Simulation summary

With DFT-HSE06, we obtain for clinopyroxene CaZnGe2O6 (#15) an ion-clamped dielectric constant of 3.31, a refractive index of 1.82, a birefringence magnitude of 0.040, a reflectance in the transparent region below the gap of 0.084 and an electronic polarizability α_e of 12.4 Å³ per formula unit.
Calculations on Cu2MgSiSe3S (#8) (at 600 K) with DFT-r2SCAN yield an ω at 50% κ_ph accumulation of 31 cm-1 and an ω at 90% κ_ph accumulation of 72 cm-1.
With DFT-r2SCAN, we obtain for Ba3NbO6 (#1) an energy above the ground-state hull of 93 meV per atom, a cohesive energy of 5.82 eV per atom and a volumetric mass density of 5.70 g cm⁻³.
With DFT-r2SCAN, we obtain for SrCaZn2F8 (I-4) (at 300 K) an a-axis κ_ph within one 100 nm crystallite of 1.6 W/m·K, a single-grain lattice thermal conductivity κ_l (b axis, 100 nm grain) of 1.6 W/m·K and a c-axis lattice thermal conductivity of a single 100 nm grain of 1.2 W/m·K.
Calculations on holes in Tb3WB7 (Cmcm) with r2SCAN + spin-orbit coupling (remark: The undoped crystal's own electrons and holes change the coefficient by 10 μV/K or more up to 10²¹ per cm³ at 300 K, up to 10²¹ at 600 K and up to 10²¹ at 900 K, and the second set's often at heavier doping and lower temperature too. Those values, of which some even have their sign reversed, hang on the overlap, and on giving electrons and holes the same relaxation time. r2SCAN can close a real gap. In the DFT code and without spin-orbit coupling, HSE06 gives these bands no gap) yield a Seebeck coefficient at 600 K and a carrier concentration of 1e+18 cm⁻³ of 0 μV/K, a Seebeck coefficient at 600 K and a carrier concentration of 1e+19 cm⁻³ of 0 μV/K, a Seebeck coefficient at 600 K and a carrier concentration of 1e+20 cm⁻³ of 6 μV/K and a Seebeck coefficient at 600 K and a carrier concentration of 1e+21 cm⁻³ of 46 μV/K.
Calculations on holes in calcium metasilicate-walstromite with HSE06 + spin-orbit coupling yield a Seebeck coefficient at 600 K and a carrier concentration of 1e+18 cm⁻³ of 746 μV/K, a Seebeck coefficient at 600 K and a carrier concentration of 1e+19 cm⁻³ of 548 μV/K, a Seebeck coefficient at 600 K and a carrier concentration of 1e+20 cm⁻³ of 348 μV/K and a Seebeck coefficient at 600 K and a carrier concentration of 1e+21 cm⁻³ of 142 μV/K.
With DFT-r2SCAN, we obtain for MgF2 (Pbcn) a single-axis r.m.s. amplitude of vibration of F at 0 K of 5.8 pm, a single-axis r.m.s. amplitude of vibration of F at room temperature of 8.8 pm, a single-axis r.m.s. amplitude of vibration of Mg at 0 K of 4.9 pm and a single-axis r.m.s. amplitude of vibration of Mg at room temperature of 7.5 pm.
Calculations on holes in NaSr3TaO6 (#167) with HSE06 + spin-orbit coupling yield a Seebeck coefficient at 900 K and a carrier concentration of 1e+18 cm⁻³ of 857 μV/K, a Seebeck coefficient at 900 K and a carrier concentration of 1e+19 cm⁻³ of 659 μV/K, a Seebeck coefficient at 900 K and a carrier concentration of 1e+20 cm⁻³ of 461 μV/K and a Seebeck coefficient at 900 K and a carrier concentration of 1e+21 cm⁻³ of 264 μV/K.
Calculations on La2Cu2O2TeS (P4mm) with DFT-r2SCAN yield an average on-site force constant of La of 178 N/m, an average on-site force constant of Cu of 34 N/m, an average on-site force constant of O of 137 N/m, an average on-site force constant of Te of 104 N/m and an average on-site force constant of S of 90 N/m.
With DFT-r2SCAN, we obtain for LiCu2AsS4 (#121) (at 300 K) a median MFP of heat-carrying phonons of 100 nm, a median group speed of heat-conducting phonon modes of 2.5 km/s and a median relaxation time of heat-carrying phonons of 30 ps.
Calculations on Zr2Pd2GaSb (#122) with DFT-r2SCAN yield a max. longitudinal piezo coefficient e of 0.33 C m⁻², a maximum longitudinal piezoelectric coefficient d_33* of 2.4 pC/N, a maximum shear piezoelectric response d_shear of 4.5 pC/N, a magnitude of the hydrostatic piezoelectric coefficient d_h of 0.0 pC/N, a maximum g_33 over all directions of 12.0 mV m/N and a maximum k_t² of 0.2 %.
Calculations on holes in MgZr(SO4)3 (#161) with HSE06 + spin-orbit coupling (remark: The holes are so heavy that they may hop rather than move in bands, which the calculation assumes) yield a Seebeck coefficient at 900 K and a carrier concentration of 1e+18 cm⁻³ of 832 μV/K, a Seebeck coefficient at 900 K and a carrier concentration of 1e+19 cm⁻³ of 634 μV/K, a Seebeck coefficient at 900 K and a carrier concentration of 1e+20 cm⁻³ of 436 μV/K and a Seebeck coefficient at 900 K and a carrier concentration of 1e+21 cm⁻³ of 240 μV/K.
Calculations on hexagonal rubidium magnesium fluoride with DFT-r2SCAN yield a total (electronic + ionic) dielectric constant of 5.8.
With r2SCAN + spin-orbit coupling, we obtain for holes in KNdTe2 (R-3m) a Seebeck coefficient at 900 K and a carrier concentration of 1e+18 cm⁻³ of 576 μV/K, a Seebeck coefficient at 900 K and a carrier concentration of 1e+19 cm⁻³ of 383 μV/K, a Seebeck coefficient at 900 K and a carrier concentration of 1e+20 cm⁻³ of 204 μV/K and a Seebeck coefficient at 900 K and a carrier concentration of 1e+21 cm⁻³ of 82 μV/K.
Calculations on CaInAlF6 (#149) with DFT-r2SCAN yield a 11 component of the elastic stiffness tensor in Voigt notation of 71.7 GPa, a 12 component of the elastic stiffness tensor in Voigt notation of 56.5 GPa, a 13 component of the elastic stiffness tensor in Voigt notation of 22.5 GPa, a 33 component of the elastic stiffness tensor in Voigt notation of 30.0 GPa, a 44 component of the elastic stiffness tensor in Voigt notation of 9.0 GPa and a 15 component of the elastic stiffness tensor in Voigt notation of 3.3 GPa.
With HSE06 + spin-orbit coupling, we obtain for holes in CdSnSbP (#9) a Seebeck coefficient at 600 K and a carrier concentration of 1e+18 cm⁻³ of 501 μV/K, a Seebeck coefficient at 600 K and a carrier concentration of 1e+19 cm⁻³ of 316 μV/K, a Seebeck coefficient at 600 K and a carrier concentration of 1e+20 cm⁻³ of 167 μV/K and a Seebeck coefficient at 600 K and a carrier concentration of 1e+21 cm⁻³ of 69 μV/K.